Calculated properties

Nb5Mn4Co (P4/mmm, #123) by r²SCAN => reflectivity R(λ = 589 nm) 61.18 %, n at 589 nm 5.217, 589 nm extinction coefficient 3.886, n at 193 nm 0.816, 193 nm extinction coefficient 2.857
TiAgCo2 (P4/mmm, #123) by r²SCAN (remark: doubtful) => bulk modulus K 156 GPa
Sn2As2Te5 (P-3m1) by TASK => calculated min. direct gap 0.286 eV
ZrRuIr2 (P4/mmm) by MACE-MPA-0 (machine-learned potential) => heat of formation -0.54 eV atom⁻¹
TiCr2AlC2 (P63/mmc, #194), -1% uniaxial deformation along [0001] by HSE06 => net magnetic moment μ 0.73 μB per atom
ScPtAgAl (F-43m, #216) by HSEsol+SOC => calculated VBM–CBM gap 0.00 eV
Zr2Ir2InAl (P-6m2) by PET-OMAD-S (machine-learned potential) => volume per atom 17.3 A^3/atom
Hf2BAs (Cmcm, #63) by r2SCAN+SOC => N(E) within ~0.2 eV of E_F 0.323 states/eV per atom